SiO₂(101) (α-cristobalite, NH₂ coverage 4.9 nm⁻²), reaction NH2* + aniline → NHPh* + NH3, 1.63 nm² slab cell, gas phase at 10 Pa / transition-state theory on rev-vdW-DF2//r2SCAN+rVV10 (remark: not checked against measurements; the slab has a lower form; the surface is metastable, as it has a lower form) / Arrhenius activation energy of desorption of the gaseous product (250 °C) 0.28 eV / log10 of the rate constant of desorption of the gaseous product in s⁻¹ (250 °C) 12.4